[r2SCAN meta-GGA] MgSnO3 [R32], on the lattice of CdSnO3: calculated lowest direct band-gap energy E_dir = 2.181 eV